r²SCAN predicts that trigonal RhSi4 in P3121 has a lightness in the CIE L*a*b* color space of 78, an a* of 0.00, a CIELAB b* of -1 and a C* (CIELAB color) of 1.

r²SCAN predicts that orthorhombic Zr5Si in Cmmm has a lightness in the CIE L*a*b* color space of 80, an a* of 0.00, a CIELAB b* of 4 and a C* (CIELAB color) of 4.